Compound  Symmetry  System  Theory  Specific surface energy [J/m²]
ordered Ba0.25Ca0.75Te0.5Se0.5  No. 129  (001) slab  r2SCAN+rVV10  0.4
Sc-Mg-Cu compound Sc5MgCu4  No. 83  (310) slab  r²SCAN  1.4
CuBe2GaTe4  I-4  (103) surface  r²SCAN  0.5
Hf2Zr5B4N4  R3m  (10-11) surface  r²SCAN  2.6
rubidium rhenium oxide RbReO3  No. 65  (010) slab  r²SCAN  0.3
BaRhPdInSn  No. 129  (101) slab  r²SCAN  0.9
promethium cadmium fluoride PmCdF5  No. 2  (-211) slab  r2SCAN+rVV10  0.8
titanium zinc nitride Ti3Zn2N2  No. 164  (01-12) slab  r²SCAN  1.4
ThSiSeS3  No. 5  (010) slab  r²SCAN  0.3
LaHI2  No. 194  (0001) slab  r2SCAN+rVV10  0.1
Ba2SnS4  P21/c  (10-1) surface  r2SCAN+rVV10  0.5
EuSc22HfTe12Se24  No. 25  (101) slab  r2SCAN+rVV10  0.6
ScWC2  Pnma  (111) surface  r²SCAN  2.3
zinc hafnium nitride Zn8Hf12N9  No. 147  (0001) slab  r²SCAN  0.7
orthorhombic IrSi  -  (001) slab  r²SCAN  2.4
W-Ir-Tl compound WIr4Tl  No. 139  (001) slab  r²SCAN  0.3
Pd3S8  R-3  (3-1-21) surface  r²SCAN  0.4
HfTiN2  P63/mmc  (10-10) surface  r²SCAN  2.1
Nb-Mo-Au compound NbMo2Au2  No. 139  (110) slab  r2SCAN+rVV10  2.0
Mg4ON2  No. 160  (11-20) slab  r2SCAN+rVV10  1.6
magnesium copper silicide Mg2Cu3Si  No. 194  (11-22) slab  r²SCAN  1.4
vanadium technetium silicide V2TcSi  No. 216  (110) slab  GGA-PBEsol  2.5
cesium zinc selenide Cs4ZnSe3  No. 11  (001) slab  r²SCAN  0.1
titanium rhenium oxide Ti4Re2O  No. 227  (311) slab  r²SCAN  2.5